(2×1) Si(100) with one iodine atom chemisorbed on each atom of the surface dimers, etch step (*Si)2(*SiI)SiI + HF(g) → (*Si)2SiIF + *SiHI (HF breaking the Si-Si dimer bond), 1.18 nm² surface cell by r2SCAN+rVV10 (remark: includes the strain of a crowded layer) → change in the cell's outward dipole (at the transition state, from the surface before the step) -0.03 e Å, Hirshfeld charge of the reacting F atom (at the transition state) -0.14 e, Hirshfeld charge of the reacting H atom (at the transition state) 0.02 e, change in the cell's outward dipole (with the products adsorbed, from the surface before the step) -0.01 e Å
(2×1) Ge(100) with one chlorine atom chemisorbed on each atom of the surface dimers, etch step (*Ge)2GeCl2 + HF(g) → (*Ge)GeCl2F + *GeH (HF breaking the Ge-Ge back bond; once the site has reacted with 1 Cl2), 1.28 nm² surface cell by r2SCAN+rVV10 (remark: includes the strain of a crowded layer) → change in the cell's outward dipole (with the products adsorbed, from the surface before the step) 0.02 e Å
H-terminated Si0.5Ge0.5(100)-(2×1) with one H per dimer atom, etch step (*Ge)(*GeH)(*Si)Si(OH) + H2O(g) + H2O(g) → (*Ge)(*Si)Si(OH)2 + *GeH2 + H2O(g) (H2O breaking the Si-Ge dimer bond, with a second H2O as the proton's relay), Si site with initial bond lengths Si–O 1.66 Å, Si–Si 2.36 Å, Si–Ge 2.40 and 2.46 Å, cleavage of the 2.46 Å bond, 1.22 nm² surface cell by r2SCAN+rVV10 (remark: one random arrangement of the alloy; the saddle may be that of another motion) → change in the cell's outward dipole (at the transition state, from the surface before the step) 0.25 e Å, Hirshfeld charge of the reacting Si atom (at the transition state) 0.29 e, Hirshfeld charge of the reacting Ge atom (at the transition state) -0.09 e
(101) surface of α-cristobalite SiO2 with a single-silanol density of 4.9 nm⁻², etch step (*O)HfF3 + H2O(g) → *OH + HfF3(OH)(g) (H2O breaking the last Hf-O back bond; once the site has reacted with 2 HF; Hf in place of the reacting Si atom; the site also has a dative bond to *OH), 1.63 nm² surface cell by r2SCAN+rVV10 (remark: the reference surface relaxed to a lower form) → change in the cell's outward dipole (after the step, with any gaseous product gone, from the surface before the step) 0.37 e Å